{"compound": "Ti2Pt2S3Se5", "space_group": "Pm", "system": "neutral S vacancy (site 2 of 3), 24-atom cell, from the pure elements", "method": "MACE-MPA-0 (machine-learned potential)", "remark": "doubtful: it includes the strain energy of another functional's geometry", "energy of formation [eV]": 1.40}
{"compound": "Fe2AlSi", "space_group": "Pm-3m", "system": "neutral Si vacancy (site 2 of 2), 32-atom cell, from the pure elements", "method": "PBEsol", "energy of formation [eV]": 4.24}
{"compound": "MgAu5As", "space_group": "P4/mmm", "system": "neutral Mg vacancy, 28-atom cell, from the pure elements", "method": "r2SCAN", "remark": "doubtful", "energy of formation [eV]": 1.85}
{"compound": "Hf2NbMo3", "space_group": "R-3m", "system": "neutral antisite Nb on the Mo sublattice, 24-atom cell, from the pure elements", "method": "r2SCAN", "energy of formation [eV]": 0.31}
{"compound": "LaAg5", "space_group": "F-43m", "system": "neutral B in an interstitial position, 24-atom cell, La-rich", "method": "HSE06", "remark": "doubtful: it includes the strain energy of another functional's geometry", "energy of formation [eV]": 2.40}
{"compound": "CdSnWO6", "space_group": "P4_2nm", "system": "neutral O vacancy (4-fold site), 36-atom cell, from the pure elements", "method": "PBEsol", "energy of formation [eV]": 3.55}
{"compound": "Sc4Ru3Si", "space_group": "P4/mmm", "system": "neutral antisite Ru on the Si sublattice, 32-atom cell, from the pure elements", "method": "MACE-MPA-0 (machine-learned potential)", "energy of formation [eV]": 0.55}
{"compound": "ordered ZnSe0.6Te0.4", "space_group": "R3m", "system": "neutral Zn vacancy (site 5 of 5), 40-atom cell, from the pure elements", "method": "PBEsol", "remark": "doubtful", "energy of formation [eV]": 2.42}
{"compound": "ordered HfSe1.75Te0.25", "space_group": "P3m1", "system": "neutral Hf vacancy (site 4 of 4), 36-atom cell, from the pure elements", "method": "SevenNet-0 (machine-learned potential)", "remark": "doubtful: it includes the strain energy of another functional's geometry", "energy of formation [eV]": 6.04}
{"compound": "TiSnPt2Se8", "space_group": "C2/m", "system": "neutral antisite Pt on the Se sublattice (site 3 of 4), 24-atom cell, from the pure elements", "method": "LDA", "remark": "doubtful: it includes the strain energy of another functional's geometry", "energy of formation [eV]": 1.56}
{"compound": "ordered Ba0.5Sr0.5Zn", "space_group": "R3m", "system": "neutral antisite Ba on the Sr sublattice, 28-atom cell, from the pure elements", "method": "r2SCAN+SOC", "remark": "doubtful: it includes the strain energy of another functional's geometry", "energy of formation [eV]": 0.03}
{"compound": "Mg3HfNi4", "space_group": "P4/mmm", "system": "neutral H in an interstitial position, 32-atom cell, from the pure elements", "method": "PBEsol", "remark": "doubtful", "energy of formation [eV]": -0.37}